We ran r2SCAN+U on V2CrRbO7 [P2/c, No. 13] (remark: the magnetic order is undecided) and found that its net magnetic moment μ is 0.27 μB/atom.
When BiAgCs2Cl6 double perovskite [Fm-3m, No. 225] is calculated with r²SCAN, the net magnetic moment μ is 0.00 μB/atom.
When AlSr2Si3 [Imm2, No. 44] is calculated with r²SCAN, the net magnetic moment μ is 0.00 μB/atom.
When ordered Mg0.5Cd0.25Zn0.25Se [I-42m, No. 121] is calculated with HSE, the net magnetic moment μ is 0.00 μB/atom.